formula	space group	case	method	remark	largest spin moment on one atom [μB]
MnBi₂Te₄	No. 166	sheet, 2-layer	DFT (LDA)	not the ground state	4.588